* Pca2_1 Hf₀.₅Zr₀.₅O₂ (011) slab in vacuum (8 cation layers), polar c axis, alternating Hf and Zr planes, under -3% biaxial strain, clean surfaces: r²SCAN+rVV10 (remark: this method missed its lab check; it may have no barrier to the lower form; only metastable) percent change in the distance between cation planes 7 and 8 with respect to the bulk (counting from the positively polarized surface) -13.2 %